DFT results

With r2SCAN+rVV10, we obtain for substitutional Fe on the vanadium site (Fe(V)) in VHf2Te6 (#2) (1 of 4 replaced) a density of states within about 0.4 eV of the Fermi level of 0.404 states/eV per atom, a spin polarisation near the Fermi level of 37.06 %, a net spin moment of the cell of 7.717 μB and a largest spin moment on one atom of 2.696 μB.
With MS0, we obtain for a neutral Mg vacancy in MgIr2O6 (P42/mnm) (36-atom cell, from the pure elements) (remark: doubtful: it includes the strain energy of another functional's geometry) a formation energy of 7.3 eV.
Calculations on NaK2P (#186) with r2SCAN yield a highest zone-centre vibration of the computed cell of 216.2 cm⁻¹.
With MACE-MPA-0+D3(BJ) (machine-learned potential), we obtain for a neutral S-site vacancy (V(S)) in TiHfS2Se2 (#12) (36-site supercell, all Δμ = 0 relative to the elemental phases) a formation energy of 2.8 eV.
With r2SCAN+rVV10, we obtain for substitutional Re on the Mn site (Re(Mn)) in sodium permanganate (NaMnO4) (#14) (1 of 4 replaced) a substitution energy of -2.7 eV.
Calculations on Zn3Zr2 (#43) with PET-OMat-S (machine-learned potential) yield a shear modulus (Hill average) of 48.95 GPa, a Young's modulus (Hill average) of 126.6 GPa, a Poisson's ratio (Hill average) of 0.293, a longitudinal speed of sound in a polycrystal of 4.891 km/s, a transverse speed of sound in a polycrystal of 2.647 km/s and an elastic Debye temperature of 335.6 K.
Calculations on Sb substituting for Sn in SnGe11 (Cm) (1 in 4) with r2SCAN yield a lattice constant a of 17.78 Å, a lattice constant b of 4.075 Å, a lattice constant c of 8.157 Å, a mean distance from the doped site to its 4 nearest neighbours of 2.642 Å and a change in volume per atom of 0.664 %.
Calculations on a neutral Ni-site vacancy (V(Ni)) (next to 4 Ag, 4 Co and 4 Ni) in AgNi3Co4 (#115) (32-site supercell, all Δμ = 0 relative to the elemental phases) with r2SCAN yield a formation energy of 0.9 eV.
Calculations on ordered In0.5Ga0.5Cu (#123) with PBEsol (remark: doubtful: the cell and its end members may not have kept one structure) yield an energy of mixing from In3Ga and Cu3Ga in the Pm-3m structure of 147.6 meV/atom.
Calculations on the (110) facet of hafnium monosulfide (HfS) (#109) (8.3 Å thick film) with HISS yield an electron affinity of 2.6 eV.
Calculations on a (100) thin film of MnBaN3 (film thickness ~8 Å, plane indexed on the ordered lattice, Re replacing the outermost Mn atoms) with HSE06 yield a calculated band gap of 0.0 eV.
With r2SCAN, we obtain for Ru2ScP2 (#139) a calculated band gap of 0.0 eV.
Calculations on the (010) surface of HfTa2C2 (Immm) (6.5 Å film) with r2SCAN+D3(BJ)+SOC yield a work function of 3.7 eV.
Calculations on substitutional P on the S site (P(S)) (site 2 of 4) in Bi4SnS7 (#164) (1 of 21 replaced) with r2SCAN (remark: doubtful: it includes the strain energy of another functional's geometry) yield a substitution energy of 1.6 eV.
With PBEsol, we obtain for the (010) facet of FeNb2Ta3 (#65) (13.5 Å thick film) (remark: doubtful) a net magnetic moment of 0.0 μB per atom.
Calculations on Cu substituting for Ir in Ir4Ni (C2/m) (1 in 24) with HSE06 yield a density of states within about 0.4 eV of the Fermi level of 0.821 states/eV per atom.
Calculations on Ag substituting for Pt (4-fold site) in Sr2RuPt3Ge4 (P-4m2) (1 in 9) with SOGGA11 yield a density of states within about 0.4 eV of the Fermi level of 0.462 states/eV per atom.
With r2SCAN, we obtain for a neutral Au antisite on the Ga site (Au(Ga)) (site 2 of 3) in Ga3AuCa4 (#25) (32-atom host supercell) a density of states within about 0.4 eV of the Fermi level of 0.652 states/eV per atom.
Calculations on Ta2Cu3Tl3S8 (#1) with HSE06 yield a lattice constant a of 5.609 Å, a lattice constant b of 7.652 Å and a lattice constant c of 10.57 Å.
With HSE06, we obtain for the (010) facet of CuPtLa2Ge4 (#38) (4.3 Å thick film) a work function of 3.5 eV.
Calculations on a (100) thin film of CoIr2Ru (film thickness ca. 8 Å, Miller indices {110} in the underlying tetragonal lattice, Pt substitution at the outermost Ru positions) with HISS yield a net magnetic moment of 0.9 μB per atom.
With GAM, we obtain for a neutral Ag-site vacancy (V(Ag)) in silver copper sulfide (AgCuS) (#63) (24-site supercell, all Δμ = 0 relative to the elemental phases) a formation energy of -0.2 eV.
Calculations on RuZr4 (#87) with PBEsol yield a formation energy of -0.3 eV per atom.
With BEEF-vdW, we obtain for SnCu2Te3 (#8) a density of states within about 0.4 eV of the Fermi level of 0.280 states/eV per atom.